Calculated properties

Calculations on orthorhombic Ti4GeN2 (space group Cmcm) (uniaxial [100] strain of +3%, laterally clamped) with DFT (PBEsol) yield a N(E) within ~0.4 eV of EF of 0.485 states/eV per atom.

With hybrid DFT (HSE06), we obtain for tetragonal Ti8Mn3Ag (space group P4/mmm) a N(E) within ~0.4 eV of EF of 0.666 states/eV per atom.

With hybrid DFT (HSE06), we obtain for monoclinic Hf2TiWNi2Si6 (space group Cm) (remark: doubtful: the average over energy may be far from the value at the Fermi level itself, and can even change the other way) a N(E) within ~0.4 eV of EF of 0.364 states/eV per atom.

With DFT (PBEsol), we obtain for orthorhombic CoAgCu6 (space group Pmm2) a N(E) within ~0.4 eV of EF of 0.569 states/eV per atom and a maximum site-projected spin moment of 1.455 μ_B.

Calculations on W3MoSe4Te4 (space group Pm) (+1.5% biaxial strain in the (001) plane) with rev-vdW-DF2 yield a N(E) within ~0.4 eV of EF of 0.314 states/eV per atom, an energy difference ΔE with respect to the unstrained lattice of 5.694 meV atom⁻¹ and a half-trace of the in-plane stress tensor (compression negative) of 2.469 GPa.

With DFT (PBEsol), we obtain for Al4B3N3As4 (space group R3m) a N(E) within ~0.4 eV of EF of 0.195 states/eV per atom.

Calculations on orthorhombic Al6PSb5 (space group Pmmm) with hybrid DFT (HSE06) yield a N(E) within ~0.4 eV of EF of 0.404 states/eV per atom.

With hybrid DFT (HSE06), we obtain for tetragonal IrRuNi4Al6 (space group I4mm) a N(E) within ~0.4 eV of EF of 0.239 states/eV per atom.

With DFT (r2SCAN), we obtain for Sr4WSnO8 (space group P4/mmm) a N(E) within ~0.4 eV of EF of 0.186 states/eV per atom.

With DFT (r2SCAN), we obtain for Pt3Ni2CuAl6 (space group Cmmm) a N(E) within ~0.4 eV of EF of 0.334 states/eV per atom.

With hybrid DFT (HSE06), we obtain for orthorhombic In2AlSb3 (space group Cmmm) (remark: doubtful: the cells may differ in a second way, such as a distortion that only some of them made, so their differences needn't come from the stated change) a N(E) within ~0.4 eV of EF of 0.446 states/eV per atom.

Calculations on monoclinic Nb2MoSe8 (space group C2/m) with vdW-DF3-opt1 yield a N(E) within ~0.4 eV of EF of 0.575 states/eV per atom.